Computed values

GdPd2SiGe (Cmcm, No. 63)
functional: GGA-PBEsol
mixing enthalpy with respect to I4/mmm GdPd2Si2 and I4/mmm GdPd2Ge2: -3.160 meV per atom
Poisson's ratio (Voigt–Reuss–Hill average): 0.333
longitudinal wave velocity of the polycrystalline aggregate: 4.676 km/s
v_t (polycrystal): 2.342 km/s
Θ_D (elastic): 302.0 K